Calculated properties

Formula	Space group	Theory	E_form [eV per atom]
Sr2LaSi5	Cmcm	r2SCAN+rVV10	-0.51